Computed values

With hybrid DFT (HSE06), we obtain for Al on Si's site with added H near the interface of SiO2 on the polar faces of 4H-SiC (0.6 Å into the 4H-SiC from interface 1, the Si face, (0001), of 4H-SiC against SiO2) (remark: one site in one model; its depth differs with its charge; not checked against measurements) a binding energy (positive if bound) relative to interstitial H 7.0 Å into the 4H-SiC, Fermi level at the VBM of 4H-SiC of 2.10 eV, a hydrogen binding energy (> 0 if bound) relative to the interstitial 7.0 Å within 4H-SiC, EF at mid-gap of 4H-SiC of 2.38 eV and a ΔEb (positive if bound) with respect to H_i 7.0 Å deep in the 4H-SiC, EF = E_CBM(4H-SiC) of -0.30 eV.